Crystal	Space group	Functional	E_form [eV per atom]
Ge2O6TlV	C2/c	PBE+U	-2.01